First-principles data

## Cd6TeS4Se [Cm]
hybrid DFT (HSE06) results
mean nearest-neighbour (NN) distance of sulfur for a coordination number of 4: 2.556 Å
mean nearest-neighbour (NN) distance of tellurium for a coordination number of 4: 2.814 Å